DFT results

D03 Fe3Ga, Hg-for-Ga substitution, 25% Hg-doped; LDA (remark: doubtful: the average over energy may be far from the value at the Fermi level itself, and can even change the other way); average DOS within approximately ±0.4 eV of the Fermi level: 0.924 states/eV per atom; DOS spin polarization near EF: -43.60 %
LaNi2O4 (I41/a, #88); GGA-PBEsol; average DOS within approximately ±0.4 eV of the Fermi level: 0.611 states/eV per atom; DOS spin polarization near EF: -50.62 %; largest on-site spin moment: 0.399 μB
Sc2GeSe4 (R3m, #160), neutral Se vacancy (site 1 of 4), simulation box of 28 atoms; rVV10; average DOS within approximately ±0.4 eV of the Fermi level: 0.289 states/eV per atom
Si5C (Cm, #8); r2SCAN-L; average DOS within approximately ±0.4 eV of the Fermi level: 0.045 states/eV per atom
1T-titanium ditelluride (P-3m1, #164), Ta-for-Ti substitution, 1 in every 9 substituted; vdW-DF3-opt1; average DOS within approximately ±0.4 eV of the Fermi level: 0.548 states/eV per atom
MgYSc4Se8 (R3m), S substituting for Se (next to 1 Mg and 3 Sc), 1 in 16; r2SCAN+SOC; average DOS within approximately ±0.4 eV of the Fermi level: 0.528 states/eV per atom
NbO (Pm-3m), Rh substituting for Nb, 1 in 12; GGA-PBEsol; average DOS within approximately ±0.4 eV of the Fermi level: 0.432 states/eV per atom; DOS spin polarization near EF: -4.04 %; net spin magnetisation per cell: 1.006 μB; largest on-site spin moment: 0.738 μB
copper(I) hexafluoroantimonate (CuSbF6) (P-31c, #163); r²SCAN; average DOS within approximately ±0.4 eV of the Fermi level: 0.553 states/eV per atom
Ca2Cu3Ga2 (C2/m, #12), Sn-for-Ga substitution, 1 in every 8 substituted; GGA-PBEsol; average DOS within approximately ±0.4 eV of the Fermi level: 0.478 states/eV per atom
Co2Al2Si (P-3m1, #164), Pb-for-Al substitution, 1 in every 12 substituted; mBEEF; average DOS within approximately ±0.4 eV of the Fermi level: 0.564 states/eV per atom
rock-salt niobium monocarbide; r²SCAN; average DOS within approximately ±0.4 eV of the Fermi level: 0.345 states/eV per atom
Ti5Ta3C4 (R3m, #160), Sc-for-Ti substitution (site 1 of 3), 1 in every 20 substituted; r2SCAN-L; average DOS within approximately ±0.4 eV of the Fermi level: 0.627 states/eV per atom
MgLaSn (P-62m, #189), Zr-for-La substitution, 1 in every 9 substituted; HSE; average DOS within approximately ±0.4 eV of the Fermi level: 0.642 states/eV per atom
CaYIr4 (F-43m, #216), Lu-for-Y substitution, 1 in every 4 substituted; HSE; average DOS within approximately ±0.4 eV of the Fermi level: 0.584 states/eV per atom
La3IrPd2Sn3 (P-62m, #189); r2SCAN+SOC; average DOS within approximately ±0.4 eV of the Fermi level: 0.419 states/eV per atom
Ba8AuAg3 (R-3m, #166); GGA-PBEsol; average DOS within approximately ±0.4 eV of the Fermi level: 1.034 states/eV per atom
Sc8ZnPt15 (C2, #5); OFR2; average DOS within approximately ±0.4 eV of the Fermi level: 0.274 states/eV per atom
Ba3SnN (P63/mmc, #194); HSE; average DOS within approximately ±0.4 eV of the Fermi level: 0.715 states/eV per atom
V10Si6C (P-31m, #162); BEEF-vdW; average DOS within approximately ±0.4 eV of the Fermi level: 0.720 states/eV per atom
V6IrNi (Pm-3, #200), Fe-for-Ir substitution, 1 in every 4 substituted; r²SCAN; average DOS within approximately ±0.4 eV of the Fermi level: 0.942 states/eV per atom
Ba2FeTaO6 (P4/mmm), neutral Ba interstitial, 30-atom cell; LDA (remark: not the ground state); average DOS within approximately ±0.4 eV of the Fermi level: 0.254 states/eV per atom; DOS spin polarization near EF: -52.80 %; net spin magnetisation per cell: 11.71 μB; largest on-site spin moment: 3.308 μB
PtPd3 (P-6m2, #187), Ir-for-Pt substitution, 1 in every 9 substituted; HSE; average DOS within approximately ±0.4 eV of the Fermi level: 1.277 states/eV per atom
BaAg2Ga3 (P6/mmm, #191); optB88-vdW; average DOS within approximately ±0.4 eV of the Fermi level: 0.383 states/eV per atom
pentaniobium trisilicide (Nb5Si3) (P63/mcm, #193), Bi-for-Si substitution, 8.33% Bi-doped; r2SCAN-L (remark: doubtful: the average over energy may be far from the value at the Fermi level itself, and can even change the other way); average DOS within approximately ±0.4 eV of the Fermi level: 0.602 states/eV per atom
Ta2Te3, neutral Te vacancy (site 3 of 3) in a sheet, 30-atom cell; r²SCAN; average DOS within approximately ±0.4 eV of the Fermi level: 0.376 states/eV per atom
CaBe2Ge2-type YIr2Si2, Zn-for-Si substitution (5-fold site), 25% Zn-doped; GGA-PBEsol; average DOS within approximately ±0.4 eV of the Fermi level: 0.536 states/eV per atom
HfTi3Ga2 (Pmc21), neutral Ti-on-Ga antisite (next to 1 Hf and 8 Ti), 24-atom cell; GGA-PBEsol; average DOS within approximately ±0.4 eV of the Fermi level: 1.203 states/eV per atom
Ba3LaO4 (Pmn21, #31); HSE; average DOS within approximately ±0.4 eV of the Fermi level: 0.343 states/eV per atom
Sc3AgIn2 (P-3m1); BEEF-vdW; average DOS within approximately ±0.4 eV of the Fermi level: 0.864 states/eV per atom
half-Heusler DyPdBi; BEEF-vdW; average DOS within approximately ±0.4 eV of the Fermi level: 1.738 states/eV per atom; DOS spin polarization near EF: -82.21 %; largest on-site spin moment: 4.588 μB
SrMg5Y4 (P4/mmm, #123), La-for-Y substitution (next to 8 Mg and 6 Y), 1 in every 16 substituted; GGA-PBEsol; average DOS within approximately ±0.4 eV of the Fermi level: 1.005 states/eV per atom
Sc4Au3In (R-3m); r²SCAN; average DOS within approximately ±0.4 eV of the Fermi level: 0.721 states/eV per atom